crystal & symmetry & case & theory & remark & activation energy for Ta-vacancy-mediated diffusion at equilibrium under Ta-rich conditions, referenced to the most stable site [eV] & Q (V_Ta mechanism, equilibrium, C-rich, from the most stable site) [eV] \\
\hline
Ta$_{2}$C & P$\bar{3}$m1 & dissolved Cd, chemical potentials bounded by the elemental phases or spontaneous vacancy formation, competing compounds not considered & PBEsol on r2SCAN geometries & the same calculation in r2SCAN missed its lab check & 8.50 & 7.50 \\